{"formula": "(101) surface of α-cristobalite SiO₂ with 4.9 Q³ silanols/nm²", "case": "band of the O-H stretch of weakly hydrogen-bonded OH bonded to Si (one mode per cell) at the reacting site before the step O-HfCl3* + NH3 → O-HfCl2(NH2)* + HCl (earlier: HfCl4 binds at O-H and loses Cl as HCl), slab model with a cell area of 1.6 nm²", "xc": "r²SCAN+rVV10", "remark": "such values missed their lab check in r2SCAN+rVV10; rough for a hydrogen-bonded group", "Morse-estimated fundamental ν_01 [1/cm]": 3591}
{"formula": "hydroxylated α-Al₂O₃(11̄02) surface with 4.1 terminal and 4.1 bridging OH groups per nm²", "case": "band of the O-H stretch of hydrogen-bonded OH bonded to three Al (the highest in wavenumber of 3 such; one mode per cell) at the reacting site after the step O-H* + SiMe3(NMe2) → O-SiMe3* + HNMe2, slab model with a cell area of 1.2 nm²", "xc": "r²SCAN+rVV10", "remark": "such values missed their lab check in r2SCAN+rVV10; the product may have lower forms; rough for a hydrogen-bonded group", "Morse-estimated fundamental ν_01 [1/cm]": 2686}